revPBE predicts that tetragonal InLaPb (space group I4<sub>1</sub>md, no. 109) has a volume of 33.8 Å³/atom.